{"compound": "CoCuAl3", "space_group": "R3m", "system": "(11-20) surface, 5.5 Å film", "method": "HSE", "remark": "doubtful", "workfunction [eV]": 4.19}
{"compound": "Nb4GaC2P", "space_group": "P-6m2, #187", "system": "(11-20) slab, slab thickness = 8.0 Å", "method": "rev-vdW-DF2", "workfunction [eV]": 4.08}